{"compound": "RbMg4As2P", "space_group": "P4/mmm", "method": "r²SCAN+rVV10", "formation energy from the elements [eV per atom]": -0.80}
{"compound": "Mg2GeO4", "space_group": "#227", "method": "PBE0", "formation energy from the elements [eV per atom]": -2.43}
{"compound": "Cs2PdC2", "space_group": "#164", "method": "r2SCAN", "formation energy from the elements [eV per atom]": -0.05}
{"compound": "Mg2Si45B", "space_group": "R3", "system": "no spin", "method": "r2SCAN", "formation energy from the elements [eV per atom]": 0.12}
{"compound": "Cu2BeGeSe4", "space_group": "#121", "method": "r²SCAN+rVV10", "formation energy from the elements [eV per atom]": -0.42}
{"compound": "Mg2Pd3Au", "space_group": "#65", "method": "r2SCAN", "formation energy from the elements [eV per atom]": -0.61}
{"compound": "TaBe3", "space_group": "#166", "method": "r2SCAN", "formation energy from the elements [eV per atom]": -0.26}
{"compound": "In8MoAs7S32", "space_group": "I-4", "method": "r²SCAN+rVV10", "formation energy from the elements [eV per atom]": -0.33}
{"compound": "Rb5GdMo4O16", "space_group": "P2/m", "method": "r²SCAN+U", "formation energy from the elements [eV per atom]": -2.34}
{"compound": "MgZr8", "space_group": "#63", "method": "PBEsol", "formation energy from the elements [eV per atom]": 0.03}
{"compound": "C6N4S2Cl2", "space_group": "#14", "method": "r²SCAN+rVV10", "formation energy from the elements [eV per atom]": 0.15}
{"compound": "ScNiB2", "space_group": "Pnma", "method": "r2SCAN", "formation energy from the elements [eV per atom]": -0.64}
{"compound": "HgCTe", "space_group": "#63", "system": "spin-restricted", "method": "r²SCAN+rVV10", "formation energy from the elements [eV per atom]": 1.12}
{"compound": "Ni2Pd4As3", "space_group": "#38", "method": "r2SCAN", "formation energy from the elements [eV per atom]": -0.32}
{"compound": "NaFeAs2O7", "space_group": "#14", "method": "HSE06", "formation energy from the elements [eV per atom]": -1.52}
{"compound": "Dy5Zn3", "space_group": "#140", "method": "r2SCAN", "formation energy from the elements [eV per atom]": -0.27}